Calculated properties

Calculations on the formation of IrH(CH₃O)Cl(CO)₂ from IrCl(CO)₂ and CH₃OH by gas-phase oxidative addition with transition-state theory with Eckart tunneling on r2SCAN-D4//ωB97X-D3(BJ) (remark: the same calculation in ωB97M-V missed its lab check on rates; may be far slower at low pressure; the pair may be trapped as a complex) yield a log10 of the bimolecular rate constant in cm³/(molecule·s) at 100 °C (high-pressure limit) of -16.9, a log10 of the bimolecular rate constant in cm³/(molecule·s) at 200 °C (high-pressure limit) of -16.4, a log10 of the bimolecular rate constant in cm³/(molecule·s) at 300 °C (high-pressure limit) of -16.1 and a log10 of the bimolecular rate constant in cm³/(molecule·s) at 400 °C (high-pressure limit) of -15.8.
With transition-state theory with Eckart tunneling on PBE0-D3(BJ)//ωB97X-D3(BJ), we obtain for the reaction of Nb(CH₃)₃Cl₂ with HI to form Nb(CH₃)₂Cl₂I and CH₄ in the gas phase (remark: the same calculation in ωB97M-V missed its lab check on rates) a log10 of the bimolecular rate constant in cm³/(molecule·s) at 100 °C (high-pressure limit) of -17.6, a log10 of the bimolecular rate constant in cm³/(molecule·s) at 200 °C (high-pressure limit) of -16.8, a log10 of the bimolecular rate constant in cm³/(molecule·s) at 300 °C (high-pressure limit) of -16.2 and a log10 of the bimolecular rate constant in cm³/(molecule·s) at 400 °C (high-pressure limit) of -15.7.
Calculations on the gas-phase abstraction ReCl5 + CH3 → ReCl4 + CH3Cl with transition-state theory with Eckart tunneling on CCSD(T)//ωB97X-D3(BJ) (remark: not checked against measurements; strong spin-orbit coupling is left out; its basis overbinds saddles with such heavy atoms, so the barrier is probably too low) yield a log10 of the bimolecular rate constant in cm³/(molecule·s) at 100 °C (high-pressure limit) of -13.8, a log10 of the bimolecular rate constant in cm³/(molecule·s) at 200 °C (high-pressure limit) of -13.4, a log10 of the bimolecular rate constant in cm³/(molecule·s) at 300 °C (high-pressure limit) of -13.1 and a log10 of the bimolecular rate constant in cm³/(molecule·s) at 400 °C (high-pressure limit) of -12.9.